Simulation summary

Compound; Symmetry; Case; Functional; Remark; Result
gallium interstitial in amorphous W₄N; -; relaxed from the largest voids, site-averaged; PBEsol on r²SCAN geometries; "not checked against measurements; a learned potential made the glass; the glass settled further at some sites"; solution energy with bulk gallium as the reference state 0.55 eV
gaseous Te(SiMe3)F; -; name: fluoro(trimethylsilyl)tellurium; G0W0@ωB97X-D3(BJ)//ωB97X-D3(BJ); not checked against measurements; "binding energy of occupied level 14 counted down from the HOMO, degenerate levels counted once 22.4 eV; binding energy of occupied level 15 counted down from the HOMO, degenerate levels counted once 23.4 eV; binding energy of occupied level 16 counted down from the HOMO, degenerate levels counted once 35.1 eV"
bare Ta(110); -; "surface Ta atom (bonded to 10 Ta, and to Si and Cl of the adsorbate; 0.1 Å above the adsorbate-free surface's top heavy atom; Ta-Ta 2.78 to 3.52 Å, Ta-adsorbate Si 2.47 Å, Ta-adsorbate Cl 2.55 Å; one of 2 alike) beside reacted SiCl4 (split into ClSi (on Ta) and 3 × Cl (on Ta)), coverage 0.81 per nm²"; RPBE ΔSCF on r²SCAN+rVV10 geometries; "its lab check passed, but had no case like this; other products may be lower"; "BE(Ta 4f7/2) relative to the Fermi edge with single-line experimental calibration 21.87 eV; Ta 4f7/2 CLS relative to the substrate component 0.30 eV"
Si₂H₆(ad) → SiH₃SiH₂(ad) + H(ad) on RuSi(110) (CsCl prototype, Ru/Si-terminated) with CO precoverage 6.2 nm⁻²; -; A = 0.97 nm²; harmonic transition-state theory on RPBE//rev-vdW-DF2; "the saddle has no imaginary mode on a rigid slab; any barrier to entering the layer is left out"; base-10 logarithm of the reaction probability per incident gas molecule at 300 °C, if not blocked by the layer -13.5
aqueous oxidation of the Si-H bond of SiF3-H by peracetic acid with HF; -; nonconcerted oxidation, 3 additional explicit H₂O, 1 M preformed etchant complex; PBE0-D3(BJ)/SMD//B3LYP-D4; this method missed its lab check; "Gibbs free energy of association of the separated reactants into the reactant complex at 25 °C 20.3 kJ mol⁻¹; Gibbs free energy of the first transition state (Si-O bond formation and 3 H transfers) relative to the separated reactants at 25 °C 28.1 kJ mol⁻¹; G_rel of the 1st intermediate (adduct, T = 25 °C, referenced to separated reactants) 25.5 kJ mol⁻¹; Gibbs free energy of TS2 (Si–F bond formation with H transfer) relative to the separated reactants at 25 °C 46.5 kJ mol⁻¹; free energy of intermediate 2 (an adduct) with respect to the isolated reactants at 25 °C 40.8 kJ mol⁻¹; Gibbs energy of the third transition state relative to the separated reactants (H-O forms, Si-H breaks and O-O breaks, 25 °C) 67.1 kJ/mol"
bare anatase TiO2(101); -; C atom (bonded to 3 H and C) of intact adsorbed BuSH, coverage 0.86 per nm²; HSE06 ΔSCF on r²SCAN+rVV10 geometries; not checked against measurements; core-level C 1s binding-energy shift (relative to C bonded to 3 H and C in gaseous BuSH) -0.50 eV
amorphous mixed oxide of indium, gallium and zinc in the atomic proportions 1:4:1; -; "O atom (bonded to 1 In, 2 Ga and 1 Zn; 2.90 Å from the defect) at an O vacancy holding one H (charge +1; as H on metal; the missing O was bonded to 1 In, 1 Ga and 1 Zn; nearest metals Ga at 1.9 Å, In at 2.2 Å, Zn at 2.2 Å, Ga at 3.4 Å and Ga at 3.6 Å)"; HSE06 on r²SCAN geometries; "such values missed their lab check; a learned potential made the glass"; ¹⁷O NMR quadrupolar coupling parameter C_Q 3.91 MHz
Re diffusion along the symmetric tilt grain boundary of hcp Ru with boundary plane (11-22) and tilt axis [1-100]; -; -; DFT (PBEsol); the same calculation in r2SCAN missed its lab check; segregation energy relative to the most stable site in bulk Ru (negative = favourable) -0.05 eV
hydroxylated (1-102) surface of α-Al₂O₃, with terminal and bridging OH at 4.1 and 4.1 nm⁻² respectively; -; etch step *Al + *OH + HF(g) + H2O(g) → *Al-F + H2O(g) + H2O(g) (HF turning OH into H2O, with H2O as the proton's relay), in-plane cell area of 1.22 nm²; r²SCAN+rVV10; the saddle covers only a later part of the step; "ZPE correction to the activation energy from the adsorbed state 0.01 eV; transition-state ZPVE relative to that of the separated reactants 0.23 eV"
O DB (two Hf backbonds) + H near the a-HfO₂/ML-MoS₂ interface; -; 1.2 angstroms inside the HfO₂ (amorphous) from interface 1; r²SCAN+rVV10; "one site in one model; a lower structure may be missing; not checked against measurements"; reaction energy for passivation exchanging atoms with gas-phase H₂, Fermi level at mid-gap of monolayer MoS₂, exothermic negative -1.68 eV
diamond (carbon); -; substitutional Au, q = +2, S = 1/2, approximately C_3v symmetry; DD-PBE0 on HSE06 geometries; -; "total gold spin population 0.16 electrons; total carbon spin population 0.84 electrons"
amorphous La2Si2O7; -; reaction Si-O + H2 → Si-H + H-O of one molecule with one Si-O bond, at one 1.61 Å bond picked as typical, with the attacked Si bonded to 4 O, and the leaving O to 1 Si and 2 La at angles of 95° and 139° to the bond; transition-state theory on r²SCAN+rVV10; "not checked against measurements; a learned potential made the glass; other bonds change too; may be several orders of magnitude too high; the search is unsure in glasses with a metal; the attacked bond doesn't fully break; no tunnelling or back reaction"; lg r at 25 °C (reaction frequency r per bond in s⁻¹, gas uptake equilibrated at 1 bar) -38.0
rock-salt PbSe; Fm-3m; Fe on Pb's site; r²SCAN+rVV10 with HSE06 band edges; "spin-orbit coupling matters here, and is left out; less sure for a partly filled d or f shell; this method missed its lab check"; "transition level ε(+1/0) measured from the VBM 0.19 eV; transition level ε(+1/0) measured down from the CBM 0.53 eV"
aqueous cleavage of the Si-B bond of SiH2(OH)-BH3⁻ (a cluster model of boron-doped silicon) by water (helped by H3PO4); -; 3 extra explicit H2O, [etchant] = 1 M, direct route, no adduct; LC-ωPBE-D3(BJ)/SMD//B3LYP-D4; "this method missed its lab check; the change with temperature is unreliable"; "log10 k (Eyring, per bond, k in s⁻¹, 80 °C, 1 M etchant) 0.6; log10 k (Eyring, per bond, k in s⁻¹, 160 °C, 1 M etchant) 1.1"
initially bare tetragonal SrTiO3(001), SrO-ended, after replacing 5.0 O per nm² by 2 F each; -; 1.21 nm² cell; RPBE//r²SCAN+rVV10; a rebuilt layer, which a real surface needn't reach; change in vacuum level on surface modification, aligned to the potential in the slab interior 1.98 eV
SiH₂I₂* scission to SiH₂I* + I* on Si-terminated RhSi (011) (MnP structure type, axis convention b < a < c) precovered by 8.8 Cl nm⁻²; -; A = 1.58 nm²; optB88-vdW//rev-vdW-DF2; not checked against measurements; reaction energy with each species adsorbed separately -0.88 eV
amorphous mixed oxide of indium, gallium and zinc in the atomic proportions 10:1:1; -; "H atom (of a hydroxyl; nearest O at 0.996 and 1.77 Å; its O has Ga at 1.86 Å (which has 5 O), In at 2.24 Å (6 O)) at interstitial H (charge +1; as a hydroxyl; nearest metals Ga at 2.4 Å, In at 2.6 Å, In at 2.8 Å, In at 2.9 Å and Zn at 3.2 Å)"; LAK on r²SCAN geometries; "such values missed their lab check, which had only other elements; a learned potential made the glass; includes a lasting rearrangement of the glass"; "²H NMR quadrupolar coupling parameter C_Q 0.200 MHz; quadrupole asymmetry parameter η 0.07"
4H-silicon carbide; -; vanadium incorporated on the Si sublattice adjacent to a Si monovacancy, 4H polytype, charge -1, spin 1, on the hexagonal site of Si and the quasi-cubic site of Si, about Cs symmetry, nucleus: Si with 4 C at 1.84 to 1.90 Å, 1.84 Å from the atom with the most spin, mean of 2 alike; HSE06 hybrid DFT; the isotropic part lacks core polarization; "smallest-magnitude principal value of the ²⁹Si hyperfine tensor 11.9 MHz; ²⁹Si A-tensor principal component of second-largest magnitude 12.9 MHz; largest-magnitude principal value of the ²⁹Si hyperfine tensor 13.6 MHz"
wurtzite beryllia; P6₃mc; B incorporated on the Be sublattice adjacent to F incorporated on the O sublattice, charge +1, Cs symmetry, atom: the defect's F, with 3 Be as neighbours; r2SCAN meta-GGA; -; "highest single-atom vibrational wavenumber with all other atoms frozen 429 1/cm; Einstein wavenumber along the intermediate principal axis (all other atoms fixed) 412 1/cm; ν̃_E (softest axis, all other atoms fixed) 401 1/cm"
reaction Al(Cp)* → Al* + (Cp)* on Al/Cu-terminated θ-CuAl2(101); -; -; RPBE//rev-vdW-DF2; -; "activation energy from the adsorbed reactant 0.70 eV; transition-state energy referenced to the vapor-phase reactant -0.43 eV"
Be-doped m-ZrO₂ (P21/c), 3.12 cat% Be, with 1.56% compensating O vacancies; -; film constrained in plane to the (111) net of the polar phase, biaxially strained by 0%, own lowest-energy orientation, alloy modeled by one Zr₃₁BeO₆₃ SQS; r²SCAN+rVV10; "not checked against measurements; the monoclinic phase is strongly distorted"; energy relative to the polar orthorhombic Pca2_1 film 31.1 meV per formula unit
tetragonal TiTaN₂; I4₁/amd; migration of the H interstitial, highest saddle point for diffusion in the (001) plane, H coordinated by 1 N; r2SCAN meta-GGA; the real crystal is probably full of vacancies, unlike this ideal one; "lower vibrational energy ħω of H perpendicular to the migration path (host atoms fixed) 161 meV; energy ħω of the higher of the two H modes transverse to the diffusion path (frozen lattice) 177 meV"
(In, P) co-doped rutile TiO₂ with 1 In and 1 P on Ti sites in 16 formula units; -; lowest-energy configuration in the search, zero-stress geometry, symmetry Cm, a ≤ b along the parent rutile axes; PBEsol on r²SCAN+rVV10 geometries; not checked against measurements; "mean Born effective charge Z*aa of In 3.80 e; average Z*bb(In) 3.80 e; ⟨Z*cc⟩ of In 3.92 e; mean Born effective charge Z*aa of O -2.87 e; average Z*bb(O) -2.87 e; ⟨Z*cc⟩ of O -3.53 e"
Ir(111), with a quarter layer of O in fcc hollows (2×2); -; "band of the C-H stretch of CH bonded to two C and Ru (the lower in wavenumber of 2 such; one mode per cell) at the reacting site after the step Ru(EtCp)2 → C14H17Ru* + H* (Ru(EtCp)2 dissociates at a C-H bond of an ethyl's CH3), 1.0 nm² cell"; DFT (PBEsol); "not checked against measurements; the product may have lower forms"; out-of-plane IR intensity per cell 0.6 km/mol